Task: estimate the r²SCAN result for B1 Ti1 (Cmcm).
Answer: lattice constant a 3.284 Å, lattice constant b 8.478 Å, lattice constant c 3.050 Å, density 4.590 g/cm³ and mean distance to the nearest neighbour 2.087 Å
Measurements on B1 Ti1 (Pnma) find a density of 4.5 g/cm³.

Q: What does r²SCAN give for H6 Hf1 Te3 Ti2 (Cm)?
A: The density is 7.142 g/cm³, the mean distance to the nearest neighbour is 2.134 Å, the lattice constant a is 6.008 Å, the lattice constant b is 10.46 Å, the lattice constant c is 5.307 Å and the β of the conventional cell is 112.4 °.

Task: estimate the r²SCAN result for Cs1 H1 Se1 (Ama2).
Answer: hole mass (harmonic mean over directions) 1.259 m_e, shear modulus (Hill average) 4.62 GPa, Young's modulus (Hill average) 12.07 GPa, Poisson's ratio (Hill average) 0.304 and longitudinal speed of sound in a polycrystal 2.170 km/s

Q: What does PBEsol give for As1 In2 P1 (R3m) (+3% equibiaxial strain in (0001))?
A: The volume is 28 Å³/atom.

Q: What does r²SCAN give for Ba2CuN2 (I4/mmm)?
A: The volume is 21 Å³/atom.

Q: What does r²SCAN give for Fe1 O3 Rb1 (R3̄m)?
A: The volume is 14 Å³/atom.

Q: What does r²SCAN give for Cu2InSb2 (P-3m1) (on the lattice of Zn2InSb2)?
A: The mean distance to the nearest neighbour is 2.686 Å and the mean distance from the Cu site to its 7 nearest neighbours is 2.792 Å.

Task: estimate the PBEsol result for Ba2MnO3 (Immm).
Answer: net magnetic moment 0.5 μB/atom

Q: What does r²SCAN give for In1 Mg3 Ni2 Rh2 (Fmmm) (-3% equibiaxial strain in (100))?
A: The density of states within about 0.2 eV of the Fermi level is 0.284 states/eV per atom, the energy relative to the unstrained cell is 15.55 meV/atom and the mean in-plane stress, positive in tension is -5.471 GPa.

Task: estimate the r²SCAN result for ZnCN2 (I-4m2) (remark: without LO-TO splitting).
Answer: highest zone-center phonon frequency 2103 cm-1

Task: estimate the r²SCAN result for Hg3Zn4Se7 (R3).
Answer: mean electron effective mass 0.06 m_e

Q: What does CHGNet 0.3.0+D3(BJ) (machine-learned potential) give for F (P6₃/m) (under 1 GPa) (remark: doubtful: it relaxed to a cell whose proportions differ from the given one's by over 8%)?
A: The lowest optical phonon at the zone centre (negative if imaginary) is 79.39 cm⁻¹.

Q: What does PET-OMat-S (machine-learned potential) give for CaNiCuSi (P63mc)?
A: The lowest optical phonon at the zone centre (negative if imaginary) is 56.50 cm⁻¹.

Task: estimate the OFR2 result for CoTeO (P4/nmm).
Answer: net magnetic moment 0.8 μB/atom

Q: What does PET-OMat-S+D3(BJ) (machine-learned potential) give for La4 S2 Se3 Te1 (Pm)?
A: The volume is 32 Å³/atom.

Task: estimate the TASK result for Ge1 Si11 (P4̄m2).
Answer: mean electron effective mass 0.26 m_e

Task: estimate the HSE06 result for As1 Ga1 In3 P3 (Pm) (-2.25% equibiaxial strain in (001)).
Answer: calculated band gap 1.2 eV

Q: What does r2SCAN+SOC give for Au2 Ga1 In3 Ti2 (Fmmm)?
A: The formation energy is -0.3 eV/atom.

Task: estimate the r2SCAN+rVV10 result for Ir1 Ni1 Pt1 Ta1 (I4̄m2).
Answer: density of states within about 0.2 eV of the Fermi level 0.668 states/eV per atom, mean Fermi velocity 3.618 10⁵ m/s, Drude plasma energy (mean over directions) 4.771 eV, Drude plasma energy (in the basal plane) 4.298 eV, Drude plasma energy (along c) 5.600 eV and resistivity times mean free path, ρλ (mean over directions) 10.86 10⁻¹⁶ Ω m²

Task: estimate the PBEsol result for Cd4Pd2GaAl (P-6m2).
Answer: formation energy -0.3 eV/atom

Task: estimate the PBEsol result for Cl3 In1 Tl1 (R3) (+1.5% biaxial (0001) strain at constant perpendicular cell length) (remark: without LO-TO splitting).
Answer: highest zone-center phonon frequency 244 cm-1

Task: estimate the revTPSS result for NbRhNi (I4mm).
Answer: density of states within about 0.2 eV of the Fermi level 0.525 states/eV per atom and mean Fermi velocity 3.536 10⁵ m/s

Q: What does rVV10 give for BiPTe2S (P2/m)?
A: The volume is 29 Å³/atom.

Task: estimate the optPBE-vdW result for Ag5 In1 (P6̄m2).
Answer: volume 19 Å³/atom